MoPt2 (Immm), (100) surface, 9.6 Å film by PBEsol → electron work function 4.75 eV
CsRbMg4Hg4As6 (Fmmm) by SG4 → mixing enthalpy with respect to Pmmm CsMg2Hg2As3 and Pmmm RbMg2Hg2As3 0.649 meV atom⁻¹
K2CaBr4 (potassium calcium bromide) (C2/m), (100) facet, film thickness 6.1 Å by r²SCAN → valence band maximum below the vacuum level 6.28 eV
(100) Sc4TiO4Se4 surface (C2/m), film thickness 19.7 Å by SevenNet-0 (machine-learned potential) → surface formation energy 0.61 J/m²